DFT-r2SCAN gives LiAsSe (space group P2/c) a net spin moment of 0.0 μ_B/atom.